First-principles data

Task: estimate the PET-OMat-S+D3(BJ) (machine-learned potential) result for ordered ZnCl1.5Br0.5 in Pmm2, No. 25.
Answer: lowest optical phonon at the zone centre (negative if imaginary) 32.17 cm⁻¹

Q: What does r²SCAN+D4 give for HgZn2S3 in Cm, No. 8?
A: The calculated band gap is 1.16 eV.

Task: estimate the DFT (r2SCAN) result for ScW2Si2 in P4/mbm.
Answer: formation energy -0.28 eV/atom

Q: What does DFT (r2SCAN) give for SrCaZn2Cl8 in I-4, No. 82?
A: The calculated smallest direct gap is 5.142 eV.